{"formula": "barium strontium tungsten oxide Ba2SrW2O9", "sg": "#166", "xc": "M06-SX", "remark": "doubtful: it includes the strain energy of another functional's geometry", "mixing enthalpy with respect to R-3m Ba3W2O9 and R-3m Sr3W2O9 [meV per atom]": -8.271}
{"formula": "barium strontium tungsten oxide BaSr2W2O9", "sg": "#160", "xc": "r2SCAN+D3(BJ)", "remark": "doubtful: it includes the strain energy of another functional's geometry", "mixing enthalpy with respect to R-3m Ba3W2O9 and R-3m Sr3W2O9 [meV per atom]": 4.154}